Computed values

Cu2 Fe1 O6 Sr3 (C2/m), on the lattice of Ca3FeCu2O6 by GGA-PBEsol → average nearest-neighbor distance 2.019 angstrom, average of the 8 shortest interatomic distances from the Sr site 2.481 angstrom